Crystal  Case  Method  Remark  Defect-induced initial-state ΔE_B(Al 2p) for one atom at a distance of 1.3 Å from the defect center [eV]  Defect-induced initial-state ΔE_B(O 1s) for one atom at a distance of 1.4 Å from the defect center [eV]  Defect-induced initial-state ΔE_B(O 1s) for one atom at a distance of 1.5 Å from the defect center [eV]  Defect-induced initial-state ΔE_B(Zn 2p) for one atom at a distance of 2.2 Å from the defect center [eV]  Defect-induced initial-state ΔE_B(Al 2p) for one atom at a distance of 2.4 Å from the defect center [eV]  Defect-induced initial-state ΔE_B(Al 2p) for one atom at a distance of 2.8 Å from the defect center [eV]
bilayer of a-Al2O3 on top of a-InGaZn4O7  O vacancy with added 2 H (charge +2; 1.4 Å into the amorphous Al2O3 from the interface; nearest its centre are Al at 1.3 Å, O at 1.4 Å and O at 1.5 Å) in a stack  PBEsol on HSE06 geometries  atoms' shifts narrowly missed their lab check; one small model of the interface; includes a wider rearrangement of the stack  1.03  1.67  0.85  1.08  0.71  0.94